Simulation summary

We ran HSE06 on Nb2CoAl4 in Cm (spins alternating (110) planes) and found that its theoretical band gap is 0.00 eV.
When SnBi2ZrO6 in R3 (+1.5% shear strain between [0001] and [1-100]) is calculated with r2SCAN+rVV10, the theoretical band gap is 1.97 eV.